Calculated properties

crystal; observed; theory; remark; result
film of AgI(110) on CuInTe2(110); -; r2SCAN+rVV10 with HSE06 band edges; not checked against measurements; "valence band offset Ev(AgI) − Ev(CuInTe2) -0.84 eV; conduction band offset Ec(AgI) − Ec(CuInTe2) 0.61 eV"
film of Ag2BaGeS4(110) on rhombohedral Al2O3(0001); -; r2SCAN+rVV10 with HSE06 band edges; -; "valence band offset Ev(Ag2BaGeS4) − Ev(Al2O3) 3.73 eV; conduction band offset Ec(Ag2BaGeS4) − Ec(Al2O3) -2.84 eV"
film of PdSe2(001) on CoCr2O4(100); -; r2SCAN+rVV10 with HSE06 band edges; -; valence band offset Ev(PdSe2) − Ev(CoCr2O4) 1.55 eV
film of Sc2O2S(0001) on MgMoN2(0001); -; r2SCAN+rVV10 with HSE06 band edges; -; "valence band offset Ev(Sc2O2S) − Ev(MgMoN2) -3.13 eV; conduction band offset Ec(Sc2O2S) − Ec(MgMoN2) -1.17 eV"
I41/a BaAu2O4(112) on Fm-3m BaS(100); -; r2SCAN+rVV10 with HSE06 band edges; -; "valence band offset Ev(BaAu2O4) − Ev(BaS) -0.35 eV; conduction band offset Ec(BaAu2O4) − Ec(BaS) -0.41 eV"
film of ZnO(0001)A on SrGa2Te4(010); -; r2SCAN+rVV10 with HSE06 band edges; -; "valence band offset Ev(ZnO) − Ev(SrGa2Te4) -1.33 eV; conduction band offset Ec(ZnO) − Ec(SrGa2Te4) 0.35 eV"
film of Ta3N5(110) on Bi2GeO5(100); -; r2SCAN+rVV10 with HSE06 band edges; -; valence band offset Ev(Ta3N5) − Ev(Bi2GeO5) 1.55 eV
film of AlP(110) on MgAl2O4(110); -; r2SCAN+rVV10 with HSE06 band edges; -; "valence band offset Ev(AlP) − Ev(MgAl2O4) 3.11 eV; conduction band offset Ec(AlP) − Ec(MgAl2O4) -1.89 eV"
film of SnO2(110) on InGaO3(10-12); -; r2SCAN+rVV10 with HSE06 band edges; -; "valence band offset Ev(SnO2) − Ev(InGaO3) -0.39 eV; conduction band offset Ec(SnO2) − Ec(InGaO3) -0.83 eV"
P-4m2 AlInP2(112) [zincblende (110)] on P-4m2 InGaAs2(112) [zincblende (110)]; -; r2SCAN+rVV10 with HSE06 band edges; not checked against measurements; "valence band offset Ev(AlInP2) − Ev(InGaAs2) -0.85 eV; conduction band offset Ec(AlInP2) − Ec(InGaAs2) 0.77 eV"
film of MgF2(110) on CdSiAs2(101); -; r2SCAN+rVV10 with HSE06 band edges; -; "valence band offset Ev(MgF2) − Ev(CdSiAs2) -6.47 eV; conduction band offset Ec(MgF2) − Ec(CdSiAs2) 1.71 eV"
film of cubic HfO2(111) on Y3TaO7(110); -; r2SCAN+rVV10 with HSE06 band edges; -; "valence band offset Ev(HfO2) − Ev(Y3TaO7) 0.17 eV; conduction band offset Ec(HfO2) − Ec(Y3TaO7) 0.54 eV"
film of CdTe(110) on cubic ZnS(110); -; r2SCAN+rVV10 with HSE06 band edges; -; "valence band offset Ev(CdTe) − Ev(ZnS) 1.01 eV; conduction band offset Ec(CdTe) − Ec(ZnS) -1.11 eV"
film of CaCl2(010) on ZrCoBi(100); -; r2SCAN+rVV10 with HSE06 band edges; -; "valence band offset Ev(CaCl2) − Ev(ZrCoBi) -3.94 eV; conduction band offset Ec(CaCl2) − Ec(ZrCoBi) 1.81 eV"
film of monoclinic Ga2O3(100) on MgF2(100); -; r2SCAN+rVV10 with HSE06 band edges; -; "valence band offset Ev(Ga2O3) − Ev(MgF2) 2.40 eV; conduction band offset Ec(Ga2O3) − Ec(MgF2) -3.06 eV"
film of Ba4Ta2O9(10-10) on Te(10-10); -; r2SCAN+rVV10 with HSE06 band edges; -; "valence band offset Ev(Ba4Ta2O9) − Ev(Te) -1.43 eV; conduction band offset Ec(Ba4Ta2O9) − Ec(Te) 3.75 eV"
film of BaB2Se6(001) on MgAl2O4(110); -; r2SCAN+rVV10 with HSE06 band edges; -; "valence band offset Ev(BaB2Se6) − Ev(MgAl2O4) 2.14 eV; conduction band offset Ec(BaB2Se6) − Ec(MgAl2O4) -2.54 eV"
film of MgGeAs2(110) on CdGeAs2(110); -; r2SCAN+rVV10 with dielectric-dependent hybrid r2SCAN band edges; not checked against measurements; "valence band offset Ev(MgGeAs2) − Ev(CdGeAs2) -0.41 eV; conduction band offset Ec(MgGeAs2) − Ec(CdGeAs2) 0.82 eV"
film of AlSb(111)B on InAs(111)A, lattice match 4; the interface of AlSb with InAs: valence band offset = 0.13 eV (AlSb's edge is the higher, (001) face), conduction band offset = 1.35 eV (AlSb's edge is the higher, 300 K); r2SCAN+rVV10; not checked against measurements; "valence band offset Ev(AlSb) − Ev(InAs) 0.27 eV; conduction band offset Ec(AlSb) − Ec(InAs) 1.50 eV"
film of Si3Ge(112) [diamond structure (110)] on CsAgO(110); -; r2SCAN+rVV10 with HSE06 band edges; -; "valence band offset Ev(Si3Ge) − Ev(CsAgO) 1.32 eV; conduction band offset Ec(Si3Ge) − Ec(CsAgO) -0.58 eV"
film of AgAlO2(10-10) on CdZnTe2(112) [zincblende (110)]; -; r2SCAN+rVV10 with HSE06 band edges; -; "valence band offset Ev(AgAlO2) − Ev(CdZnTe2) -1.51 eV; conduction band offset Ec(AgAlO2) − Ec(CdZnTe2) -0.16 eV"
Cmcm DyCl3(021) on Fd-3m La2Zr2O7(110); -; r2SCAN+rVV10 with HSE06 band edges; 4f levels left out; "valence band offset Ev(DyCl3) − Ev(La2Zr2O7) 0.32 eV; conduction band offset Ec(DyCl3) − Ec(La2Zr2O7) -0.44 eV"
film of MgV2O6(001) on ScVO4(101); -; r2SCAN+rVV10 with HSE06 band edges; -; "valence band offset Ev(MgV2O6) − Ev(ScVO4) -0.03 eV; conduction band offset Ec(MgV2O6) − Ec(ScVO4) -0.19 eV"
film of Si(100) on ZrMo2O8(001); -; r2SCAN+rVV10 with HSE06 band edges; -; "valence band offset Ev(Si) − Ev(ZrMo2O8) 3.31 eV; conduction band offset Ec(Si) − Ec(ZrMo2O8) 0.10 eV"
film of MgTe(10-10) on MgBr2(0001); -; r2SCAN+rVV10 with HSE06 band edges; -; "valence band offset Ev(MgTe) − Ev(MgBr2) 1.78 eV; conduction band offset Ec(MgTe) − Ec(MgBr2) -0.57 eV"
film of Sr2B2O5(001) on YCrO3(100); -; r2SCAN+rVV10 with HSE06 band edges; -; "valence band offset Ev(Sr2B2O5) − Ev(YCrO3) -0.75 eV; conduction band offset Ec(Sr2B2O5) − Ec(YCrO3) 0.98 eV"
film of cubic CuI(110) on AlInAs2(112) [zincblende (110)], lattice match 2; -; r2SCAN+rVV10 with HSE06 band edges; not checked against measurements; "valence band offset Ev(CuI) − Ev(AlInAs2) -0.23 eV; conduction band offset Ec(CuI) − Ec(AlInAs2) 0.93 eV"
film of Cu3VS4(100) on cubic BN(110); -; r2SCAN+rVV10 with HSE06 band edges; -; "valence band offset Ev(Cu3VS4) − Ev(BN) 2.79 eV; conduction band offset Ec(Cu3VS4) − Ec(BN) -1.00 eV"
film of AlInAs2(100) [zincblende (110)] on CdSnAs2(110); -; r2SCAN+rVV10; not checked against measurements; "valence band offset Ev(AlInAs2) − Ev(CdSnAs2) -0.22 eV; conduction band offset Ec(AlInAs2) − Ec(CdSnAs2) 0.91 eV"
film of CaMoO4(001) on monoclinic HfZrO4(001) [ferroelectric hafnia (100)]; -; r2SCAN+rVV10 with HSE06 band edges; -; "valence band offset Ev(CaMoO4) − Ev(HfZrO4) -0.62 eV; conduction band offset Ec(CaMoO4) − Ec(HfZrO4) -1.52 eV"
film of Ga2AsP(112) [zincblende (110)] on Bi2MoO6(100); -; r2SCAN+rVV10 with HSE06 band edges; -; "valence band offset Ev(Ga2AsP) − Ev(Bi2MoO6) 2.59 eV; conduction band offset Ec(Ga2AsP) − Ec(Bi2MoO6) 1.31 eV"
film of HfSe3(001) on MgGeN2(010); -; r2SCAN+rVV10 with HSE06 band edges; -; "valence band offset Ev(HfSe3) − Ev(MgGeN2) 0.69 eV; conduction band offset Ec(HfSe3) − Ec(MgGeN2) -2.65 eV"